DFT results

r2SCAN+rVV10 gives the etch step (*Si)3Si(OH) + HF(g) + HF(g) → (*Si)2SiF(OH) + *SiH + HF(g) (HF breaking the Si-Si back bond, with a second HF as the proton's relay) on Si(111), with one OH on each top Si atom (1.15 nm² cell) (remark: not checked against measurements) an energy of co-adsorption of both molecules prior to reaction (exothermic negative) of -1.69 eV, an energy of the separated products relative to the separated reactants of -0.66 eV, a rxn energy (sep. reactants → sep. products, best site found) of -0.85 eV and a relative energy of the adsorbed product state (separated reactants = 0) of -1.15 eV. r2SCAN+rVV10//rev-vdW-DF2 gives C₂H₂* dissociation to CHC* + H* on the Ru/Si termination of CsCl-type RuSi(110), Si-precovered at 14.4 nm⁻² (A = 0.97 nm²) (remark: the same calculation in rev-vdW-DF2 missed its lab check on clean surfaces' barriers; an adsorbed state may be short-lived; the surface itself rearranges; the barrier may be too high, as the path starts above the reactants' lowest state; the barrier may be too low, as DFT didn't follow the whole path) an E_a,rev (from separately adsorbed products) of 1.11 eV. PBEsol ΔSCF on r2SCAN+rVV10 geometries gives a C atom (in a molecule with no bond to the surface; bonded to 3 H and N; one of 2 alike) of intact adsorbed SiMe3(NMe2) on hydroxylated α-Al₂O₃(0001) surface with 15.3 bridging OH groups per nm² (adsorbed at an areal density of 0.73/nm²) (remark: not checked against measurements) a binding-energy offset of the C 1s XPS peak from that of C bonded to 3 H and one N in gas-phase N-(trimethylsilyl)dimethylamine of -0.78 eV. ωB97M-V//r2SCAN+rVV10 predicts that the reaction Hf* + Cl* + Hacnac(g) → Hf(acnac)* + HCl(g) (acnac = 4-iminopent-2-en-2-olate) at a top Hf atom (originally bonded to 4 O and 3 Cl) on chlorine-terminated m-HfO₂(1̄11) with a Cl surface density of 9.2 nm⁻² (cell area 1.31 nm²) (remark: not checked against measurements; includes the strain of a crowded layer; may include a rearrangement of the surface) has an energy change on ligand uptake of -1.31 eV. rev-vdW-DF2 on r2SCAN+rVV10 geometries gives one NH3 molecule in BSG (Si₃₀B₈O₇₂, B:Si = 4:15) (at one cell's bottleneck, in a ring of 7 Si, 1 B and 8 O atoms, centred 1.77 Å from the nearest atom of the undisturbed glass, closest contact H to O 2.14 Å) (remark: not checked against measurements; the glass is a bond-switching model; a lower path may be missing) a gas permeation barrier, taken as the maximum insertion energy along the easiest path through the glass with respect to the free gas of 0.47 eV and an E_TS − E_min for diffusion (TS: highest point of the easiest path through the glass, min: lowest-energy site) of 1.67 eV. r2SCAN on HSE06 geometries predicts that the fluorine-tin pair (Fᵢ–Sn_Ga) in wurtzite GaN (charge +1, spin 1/2, about C1 symmetry, nucleus: F with 1 Ga at 1.90 Å, 1 N at 2.16 Å and 1 Sn at 2.23 Å, part of the defect, 2.16 Å from the atom with the most spin) has a spin density integrated over the atom's Voronoi cell of 0.063 electrons. DFT (r2SCAN) predicts that the Zn-decorated coherent Ir(111)/Ru(0001) interface (ground-state site, 1 solute atom / 0.77 nm², 1:1 surface-cell match, in-plane rotation 0°, strain in Ru 0.5% and 0.5%) (remark: an idealized interface, with no sites tried inside the Ru) has a nearest Ir neighbor distance of the Zn solute of 2.72 Å, a Bader charge on the Zn solute atom of 0.69 e and a site volume of the Zn solute from Voronoi tessellation of 14.4 Å^3. HSE06 ΔSCF on r2SCAN+rVV10 geometries predicts that a Cl atom (in ClP; bonded to P; accepting an H bond from O) of reacted PCl3 (split into ClP (on O) and 2 × Cl (on Zr)) on hydroxylated monoclinic ZrO2(-111), with 4.5 bridging OH per nm² (coverage 0.75 per nm²) (remark: not checked against measurements; other products may be lower) has a ΔBE(Cl 2p3/2) vs. Cl bonded to P in PCl₃(g) of -2.96 eV. optB88-vdW//rev-vdW-DF2 gives AlH(CH₃)Cl* → AlH(CH₃)* + Cl*, Al/Cu-terminated θ-CuAl₂(101) (remark: this method puts whole depositions too far uphill) an energy change of the surface reaction, each species adsorbed on its own of 0.08 eV. r2SCAN+rVV10 gives an In atom (in C2H6In; bonded to 2 C, and to 2 O of the surface) of the adsorbed product of the step O-H* + InMe3 → O-InMe2* + CH4 on SiO₂(101̄0) (α-quartz) hydroxylated with 7.6 vicinal silanols per nm² (adsorbed at an areal density of 0.76/nm²) (remark: the product may have lower forms) an internuclear distance of the indium-carbon bond of 2.14 Å, a shortest adsorbate–surface In–O distance of 2.14 Å, a distance from In to the farthest surface O atom bonded to it of 2.37 Å and a height above the topmost non-hydrogen atom of the adsorbate-free surface of 1.4 Å. PBEsol on r2SCAN geometries gives Be impurity in Ti (#194) (remark: the same calculation in r2SCAN missed its lab check on differences between solutes) an equilibrium vacancy-mechanism diffusion activation energy Q, measured from its lowest-energy site of 3.19 eV. HSE06 + one-dimensional multiphonon theory predicts that Cl on Se's site in 2H-WSe2 (P63/mmc) (net spin 0 μB at charge +1 and 1 μB at charge 0) (remark: from an extrapolated curve; near or past the s-wave limit, so it only shows fast capture; such values missed their lab check badly, and real capture can be far faster) has a σ_n(T = 300 K) for direct multiphonon capture of an electron at a defect of charge +1 of 5.3e-13 cm², a σ_n(T = 150 K) for direct multiphonon capture of an electron at a defect of charge +1 of 1.3e-12 cm², a σ_n(T = 450 K) for direct multiphonon capture of an electron at a defect of charge +1 of 2.9e-13 cm², a nonradiative electron capture coefficient at 300 K, direct multiphonon emission, for a center initially in charge state +1 of 9.3e-06 cm³/s and an E_a of the electron capture cross section around 300 K, defect initially in charge state +1 of -0.04 eV.